When the aqueous cleavage of the Si-Si bond of Si(NH2)3-SiH3 (a cluster model of silicon-rich nitride) by HF (3 further explicit waters, etchant at 1 mol/L, associative path) is calculated with PBE0-D3(BJ)/SMD//B3LYP-D4 (remark: this method missed its lab check; probably overstates the barrier, as another protonated group would leave first), the Gibbs free energy of activation ΔG‡ at 25 °C for the greatest climb from the reactants or any previously reached minimum (whether or not on the path) is 68.8 kJ/mol and the log10(k_Eyring/s⁻¹) per bond at 25 °C with 1 mol/L etchant is 0.7. When the aqueous cleavage of the Ge-Si bond of Ge(SiH3)2(OH)-SiH3 (a cluster model of SiGe) by water (3 further explicit waters, in pure water, direct path with no adduct) is calculated with LC-ωPBE-D3(BJ)/SMD//B3LYP-D4 (remark: this method missed its lab check; ωB97M-V's barriers for Ge and SiGe are far above those from measured etch rates), the ΔG‡ at 25 °C (maximum rise in G from the reactants or any prior minimum) is 174.6 kJ/mol and the log10 of the Eyring rate constant per bond (s⁻¹) in pure water at 25 °C is -17.8. When the splitting of the silicon–hydrogen bond of Si(OSiH₃)₃–H (a cluster mimicking the native oxide film on silicon) by NH₂O⁻ in water (3 further explicit waters, etchant at 1 mol/L, an alternative to the lowest path found, associative path) is calculated with LC-ωPBE-D3(BJ)/SMD//B3LYP-D4 (remark: this method missed its lab check), the ΔG‡ at 25 °C (maximum rise in G from the reactants or any prior minimum) is 61.6 kJ/mol. When the aqueous cleavage of the Si-O bond of Si(OH)2-O in the ring Si(OH)2O(SiH2O) (a cluster model of strained SiO2) by OH⁻ (3 further explicit waters, etchant at 1 mol/L, an alternative to the lowest path found, associative path) is calculated with LC-ωPBE-D3(BJ)/SMD//B3LYP-D4 (remark: this method missed its lab check), the ΔG‡ at 25 °C (maximum rise in G from the reactants or any prior minimum) is 40.3 kJ/mol. When the aqueous cleavage of the Si-O bond of SiF2-O in the ring SiF2O(SiH2O)4 (a cluster model of SiO2) by F⁻ (3 further explicit waters, etchant at 1 mol/L, an alternative to the lowest path found, associative path) is calculated with ωB97M-V/SMD//B3LYP-D4 (remark: this method missed its lab check), the ΔG‡ at 25 °C (maximum rise in G from the reactants or any prior minimum) is 49.9 kJ/mol. When the reaction of Si(NH₂)(OH)₂-N(SiH₃)₂ (SiN cluster model) with liquid water to break the Si-N bond (3 further explicit waters, in pure water, associative path) is calculated with PBE0-D3(BJ)/SMD//B3LYP-D4 (remark: this method missed its lab check; ωB97M-V's Si-N barriers are far below those from measured etch rates), the ΔG‡ at 25 °C (maximum rise in G from the reactants or any prior minimum) is 54.1 kJ/mol and the log10 of the Eyring rate constant per bond (s⁻¹) in pure water at 25 °C is 3.3. When the aqueous cleavage of the Si-Si bond of SiH2F-SiH3 (a cluster model of silicon) by HF2⁻ (3 further explicit waters, etchant at 1 mol/L, associative path) is calculated with ωB97M-V/C-PCM//B3LYP-D4 (remark: this method missed its lab check), the ΔG‡ at 25 °C (maximum rise in G from the reactants or any prior minimum) is 65.8 kJ/mol and the log10(k_Eyring/s⁻¹) per bond at 25 °C with 1 mol/L etchant is 1.3. We ran r2SCAN-D4/SMD//B3LYP-D4 on Si-H oxidation in SiH₂(GeH₃)-H (SiGe model cluster) by CH3COOOH(aq) (3 further explicit waters, etchant at 1 mol/L, an alternative to the lowest path found, one-step oxidation) (remark: this method missed its lab check) and found that its ΔG‡ at 25 °C (maximum rise in G from the reactants or any prior minimum) is 82.8 kJ/mol. When the aqueous cleavage of the Hf-O bond of Hf(OH)3-OAl(OH)2(H2O) (a cluster model of doped or mixed HfO2) by HF with H3O⁺ (3 further explicit waters, etchant at 1 mol/L, its parts already together, a path on which the metal first binds the new group) is calculated with ωB97M-V/SMD//B3LYP-D4 (remark: this method missed its lab check; the metal has fewer neighbors than in many solids, so may react far more easily than its film; the metal may hold too few waters; ωB97M-V's barriers on metals are below measured ones; forms with a further bridge, which can be much lower, were left out), the ΔG‡ at 25 °C (maximum rise in G from the reactants or any prior minimum) is 41.0 kJ/mol and the log10 k (Eyring, per bond, k in s⁻¹, 25 °C, 1 M preassociated etchant) is 5.6. We ran LC-ωPBE-D3(BJ)/SMD//B3LYP-D4 on the OH⁻-induced splitting of the Si–N bond of the water-solvated silicon nitride cluster SiF₃-NH₂ (3 further explicit waters, etchant at 1 mol/L, associative path) (remark: this method missed its lab check; ωB97M-V's Si-N barriers are far below those from measured etch rates) and found that its ΔG‡ at 25 °C (maximum rise in G from the reactants or any prior minimum) is 45.9 kJ/mol and its log10(k_Eyring/s⁻¹) per bond at 25 °C with 1 mol/L etchant is 4.8. We ran ωB97M-V/SMD//B3LYP-D4 on the aqueous oxidation of the Si-H bond of Si(AsH2)(SiH3)(OH)-H (a cluster model of silicon with arsenic) by HO2⁻ (3 further explicit waters, etchant at 1 mol/L, multistep oxidation) (remark: this method missed its lab check; probably too high, as this functional overestimates saddles with a long O-O bond) and found that its ΔG‡ at 25 °C (maximum rise in G from the reactants or any prior minimum) is 75.5 kJ/mol, its log10(k_Eyring/s⁻¹) per bond at 25 °C with 1 mol/L etchant is -0.4 and its log10 of the dilute-limit bimolecular TST rate constant per bond in M⁻¹ s⁻¹ at 25 °C is 1.6. We ran r2SCAN-D4/SMD//B3LYP-D4 on the aqueous cleavage of the B-N bond of B(OH)2-NHBH2 (a cluster model of boron nitride) by acid hydrolysis with H3O⁺ (3 further explicit waters, etchant at 1 mol/L, an alternative to the lowest path found, associative path) (remark: this method missed its lab check; probably too high, as the hydronium must stay beside the bond) and found that its ΔG‡ at 25 °C (maximum rise in G from the reactants or any prior minimum) is 98.5 kJ/mol. We ran LC-ωPBE-D3(BJ)/SMD//B3LYP-D4 on the aqueous cleavage of the Si-O bond of Si(C3H7)(OH)2-OSiH3 (a cluster model of a low-k film or a silane's monolayer) by water (helped by H3PO4) (3 further explicit waters, etchant at 1 mol/L, an alternative to the lowest path found, direct path with no adduct) (remark: this method missed its lab check) and found that its ΔG‡ at 25 °C (maximum rise in G from the reactants or any prior minimum) is 98.7 kJ/mol. When the aqueous hydrolysis of the silicon model compound SiH₂(OH)-SiH(SiH₃)₂ at the Si-Si bond (3 further explicit waters, in pure water, direct path with no adduct) is calculated with PBE0-D3(BJ)/SMD//B3LYP-D4 (remark: this method missed its lab check), the ΔG‡ at 25 °C (maximum rise in G from the reactants or any prior minimum) is 79.3 kJ/mol and the log10 of the Eyring rate constant per bond (s⁻¹) in pure water at 25 °C is -1.1. We ran ωB97M-V/C-PCM//B3LYP-D4 on Si–O bond cleavage by H₂SO₄ in the low-k organosilicate cluster model Si(CH₃)(OH)₂-OSiH₃ in aqueous solution (3 further explicit waters, etchant at 1 mol/L, its parts already together, an alternative to the lowest path found, associative path) (remark: this method missed its lab check) and found that its ΔG‡ at 25 °C (maximum rise in G from the reactants or any prior minimum) is 73.2 kJ/mol. We ran DLPNO-CCSD(T)/CBS//B3LYP-D4 plus ωB97M-V/SMD solvation on Si-O bond breaking by F⁻(aq) in SiO₂ modeled as a Si(OSiH₃)₂F-OSiH₃ cluster (3 further explicit waters, etchant at 1 mol/L, an alternative to the lowest path found, associative path) (remark: this method missed its lab check) and found that its ΔG‡ at 25 °C (maximum rise in G from the reactants or any prior minimum) is 102.1 kJ/mol. When the oxidative attack of H₂O₂ on the Ge–Ge bond of the SiGe model cluster Ge(GeH₃)(SiH₃)(OH)-GeH₃ in aqueous solution (3 further explicit waters, etchant at 1 mol/L, an alternative to the lowest path found, one-step oxidation) is calculated with ωB97M-V/SMD//B3LYP-D4 (remark: this method missed its lab check; probably too high, as this functional overestimates saddles with a long O-O bond; ωB97M-V's barriers for Ge and SiGe are far above those from measured etch rates), the ΔG‡ at 25 °C (maximum rise in G from the reactants or any prior minimum) is 161.9 kJ/mol. When the aqueous cleavage of the Ge-H bond of GeH(SiH3)F-H (a cluster model of SiGe) by HF (3 further explicit waters, etchant at 1 mol/L, an alternative to the lowest path found, direct path with no adduct) is calculated with ωB97M-V/C-PCM//B3LYP-D4 (remark: this method missed its lab check; ωB97M-V's barriers for Ge and SiGe are far above those from measured etch rates), the ΔG‡ at 25 °C (maximum rise in G from the reactants or any prior minimum) is 131.1 kJ/mol. We ran ωB97M-V/C-PCM//B3LYP-D4 on Zr-N scission by H₃PO₄ at an oxidized Zr nitride surface (aqueous, cluster model Zr(OH)₃-NHZr(OH)₃) (3 further explicit waters, etchant at 1 mol/L, a path on which the metal first binds the new group) (remark: this method missed its lab check; rough, as its top isn't a saddle; the metal has fewer neighbors than in many solids, so may react far more easily than its film; the metal may hold too few waters; ωB97M-V's barriers on metals are below measured ones; forms with a further bridge, which can be much lower, were left out) and found that its ΔG‡ at 25 °C (maximum rise in G from the reactants or any prior minimum) is 80.6 kJ/mol and its log10(k_Eyring/s⁻¹) per bond at 25 °C with 1 mol/L etchant is -1.3. When the Sn–O bond-breaking reaction between HF₂⁻ and Sn(OH)₃-OSi(OH)₃ (tin silicate in the cluster approximation) under aqueous conditions (3 further explicit waters, etchant at 1 mol/L, a path on which the metal first binds the new group) is calculated with PBE0-D3(BJ)/SMD//B3LYP-D4 (remark: this method missed its lab check; the metal has fewer neighbors than in many solids, so may react far more easily than its film; the metal may hold too few waters; ωB97M-V's barriers on metals are below measured ones; forms with a further bridge, which can be much lower, were left out), the ΔG‡ at 25 °C (maximum rise in G from the reactants or any prior minimum) is 44.6 kJ/mol and the log10(k_Eyring/s⁻¹) per bond at 25 °C with 1 mol/L etchant is 5.0. When the aqueous oxidation of the Si-Si bond of SiH2-SiH2 in the ring SiH2(SiH2)3 (a cluster model of amorphous silicon) by HO2⁻ (3 further explicit waters, etchant at 1 mol/L, multistep oxidation) is calculated with DLPNO-CCSD(T)/CBS//B3LYP-D4 plus ωB97M-V/SMD solvation (remark: this method missed its lab check), the Gibbs free energy of activation ΔG‡ at 25 °C for the greatest climb from the reactants or any previously reached minimum (whether or not on the path) is 33.5 kJ/mol and the log10(k_Eyring/s⁻¹) per bond at 25 °C with 1 mol/L etchant is 6.9. We ran LC-ωPBE-D3(BJ)/SMD//B3LYP-D4 on hydrolysis of the In–P bond in the InP cluster model InCl₂(H₂O)-PH₂ by H2O in aqueous solution (3 further explicit waters, in pure water, hydrolysis) (remark: this method missed its lab check; the metal has fewer neighbors than in many solids, so may react far more easily than its film; the metal may hold too few waters; ωB97M-V's barriers on metals are below measured ones) and found that its ΔG‡ at 25 °C (maximum rise in G from the reactants or any prior minimum) is 65.6 kJ/mol and its log10 of the Eyring rate constant per bond (s⁻¹) in pure water at 25 °C is 1.3. When the Hf-O bond-breaking step in the wet etch of Hf(OH)₃-OSi(OH)₃ (cluster model of Hf silicate) by aqueous HF with H₃O⁺ (3 further explicit waters, etchant at 1 mol/L, its parts already together, a path on which the metal first binds the new group) is calculated with ωB97M-V/C-PCM//B3LYP-D4 (remark: this method missed its lab check; the metal has fewer neighbors than in many solids, so may react far more easily than its film; the metal may hold too few waters; ωB97M-V's barriers on metals are below measured ones; forms with a further bridge, which can be much lower, were left out), the ΔG‡ at 25 °C (maximum rise in G from the reactants or any prior minimum) is 76.8 kJ/mol and the log10 k (Eyring, per bond, k in s⁻¹, 25 °C, 1 M preassociated etchant) is -0.7. We ran PBE0-D3(BJ)/SMD//B3LYP-D4 on the aqueous cleavage of the Ge-Ge bond of GeH(OH)2-GeH3 (a cluster model of germanium) by water (3 further explicit waters, in pure water, an alternative to the lowest path found, associative path) (remark: this method missed its lab check; ωB97M-V's barriers for Ge and SiGe are far above those from measured etch rates) and found that its ΔG‡ at 25 °C (maximum rise in G from the reactants or any prior minimum) is 141.1 kJ/mol.